First-principles data

| Formula | Case | Functional | Remark | Thermodynamic threshold (T = 0 K) [eV] |
|---|---|---|---|---|
| gas-phase ion-pair formation e⁻ + GaCl(NEtMe) → Ga(NEtMe)⁺ + Cl⁻ + e⁻ | - | CCSD(T)//ωB97X-D3(BJ) | not checked against measurements | 6.36 |
| gas-phase DEA reaction CF3O + e⁻ → CF3 + O⁻ | parent molecule: trifluoromethoxy radical | ωB97M-V//ωB97X-D3(BJ) | not checked against measurements | 2.82 |
| gas-phase dissociative electron attachment e⁻ + Rh(hfac)(C2H4) → Rh(hfac)⁻ + C2H4 | hfac: hexafluoroacetylacetonato | ωB97M-V//ωB97X-D3(BJ) | not checked against measurements; spin-contaminated | 0.13 |
| gas-phase dissociative ionization e⁻ + IrCp(PMe3) → Ir(PMe3) + Cp⁺ + 2 e⁻ | - | PBE0-D3(BJ)//ωB97X-D3(BJ) | not checked against measurements | 11.43 |
| the gas-phase ion-pair formation e⁻ + Cu(C2H4) → Cu⁻ + C2H4⁺ + e⁻ | - | r²SCAN-D4//ωB97X-D3(BJ) | not checked against measurements | 9.38 |
| the gas-phase dissociative ionization e⁻ + ZrF4(NMe3) → ZrF3(NMe3) + F⁺ + 2 e⁻ | - | ωB97M-V//ωB97X-D3(BJ) | not checked against measurements | 24.23 |
| gas-phase dissociative ionization e⁻ + nPrOH → nPr⁺ (rearranged) + OH + 2 e⁻ | parent molecule: 1-propanol | B2GP-PLYP-D3(BJ)//ωB97X-D3(BJ) | this method's mean absolute error is over its lab check's limit | 11.07 |
| gas-phase electron-impact dissociative ionization e + Al(GeH3)Cl2 → Al(GeH3)Cl⁺ + Cl + 2e | - | PBE0-D3(BJ)//ωB97X-D3(BJ) | not checked against measurements | 11.73 |